First-principles data

We ran r2SCAN+U+rVV10 on trigonal cesium silver chromium chloride Cs₂AgCrCl₆ in P-3m1, trigonal and found that its energy of formation is -1.68 eV per atom.
We ran r2SCAN meta-GGA on monoclinic francium lead fluoride Fr₂PbF₈ in C2/m, monoclinic and found that its energy of formation is -2.09 eV per atom.
We ran r2SCAN meta-GGA on rhombohedral Sr₂Pd₆SiP in R-3m, rhombohedral and found that its energy of formation is -0.79 eV per atom.
We ran r2SCAN meta-GGA on monoclinic CaLa₃Ir intermetallic in P2₁, monoclinic and found that its energy of formation is -0.39 eV per atom.
When cubic YZr₇ intermetallic in Fm-3m, cubic is calculated with r2SCAN meta-GGA, the energy of formation is 0.12 eV per atom.
When orthorhombic Mg₆Ni₅ intermetallic in Immm, orthorhombic is calculated with r2SCAN meta-GGA, the energy of formation is -0.05 eV per atom.
When monoclinic strontium neptunium zirconium oxide Sr₂NpZrO₆ in C2/m, monoclinic is calculated with r2SCAN+U, the energy of formation is -3.54 eV per atom.
When hexagonal SmCuIn intermetallic in P-62m, hexagonal is calculated with r2SCAN meta-GGA, the energy of formation is -0.49 eV per atom.
We ran r2SCAN meta-GGA on monoclinic CsZn₄(BO₃)(PO₄)₂ in P2₁/m, monoclinic and found that its energy of formation is -2.20 eV per atom.
When cubic FePd₆Bi intermetallic in Fm-3m, cubic is calculated with r2SCAN meta-GGA, the energy of formation is -0.16 eV per atom.
When orthorhombic barium copper sulfide BaCu₂S₂ in Fddd, orthorhombic is calculated with r2SCAN meta-GGA, the energy of formation is -1.07 eV per atom.
We ran r2SCAN meta-GGA on cubic ScPd₂Zn intermetallic in Fm-3m, cubic and found that its energy of formation is -0.80 eV per atom.
We ran r2SCAN+rVV10 on triclinic cesium protactinium bromide CsPa₂Br₈ in P-1, triclinic and found that its energy of formation is -1.68 eV per atom.
We ran r2SCAN meta-GGA on monoclinic holmium phosphide HoP₅ in P2₁/m, monoclinic and found that its energy of formation is -0.65 eV per atom.
When cubic ZrNiCuGa intermetallic in F-43m, cubic is calculated with r2SCAN meta-GGA, the energy of formation is -0.45 eV per atom.
When monoclinic Li₂SrGeO₂S₂ in C2, monoclinic is calculated with r2SCAN meta-GGA, the energy of formation is -1.90 eV per atom.
We ran r2SCAN meta-GGA on orthorhombic SrMgPd₂In₄ intermetallic in Amm2, orthorhombic and found that its energy of formation is -0.55 eV per atom.
When tetragonal ordered Ba₀.₂Sr₀.₈MoO₃ in P4/mmm, tetragonal is calculated with r2SCAN+U, the energy of formation is -2.61 eV per atom.
We ran r2SCAN+rVV10 on monoclinic AgTa₄Se₆S₂ in C2/m, monoclinic and found that its energy of formation is -0.91 eV per atom.
We ran r2SCAN+U on trigonal sodium scandium plutonium chloride NaScPuCl₆ in P-31c, trigonal and found that its energy of formation is -2.31 eV per atom.
When tetragonal Cs₂SnBrCl₃ in I4mm, tetragonal is calculated with r2SCAN+rVV10, the energy of formation is -1.80 eV per atom.
When monoclinic cobalt ruthenium arsenide CoRuAs₆ in C2/m, monoclinic is calculated with r2SCAN meta-GGA, the energy of formation is -0.25 eV per atom.
When tetragonal Sc₄Pt₅In intermetallic in P4/mmm, tetragonal is calculated with r2SCAN meta-GGA, the energy of formation is -1.17 eV per atom.
We ran r2SCAN meta-GGA on tetragonal Zr₂AuGa₂ intermetallic in P4/mbm, tetragonal and found that its energy of formation is -0.69 eV per atom.